Calculated properties

Task: estimate the r2SCAN result for Ni at the C position in Si2CN4 in Aea2, no. 41 (remark: this charge state isn't settled).
Answer: distance from the Ni atom to its nearest neighbour, N (charge -2) 1.68 Å, displacement of the Ni atom from the lattice site (charge -2) 0.59 Å, distance from the Ni atom to its nearest neighbour, N (charge -3) 1.74 Å and displacement of the Ni atom from the lattice site (charge -3) 0.64 Å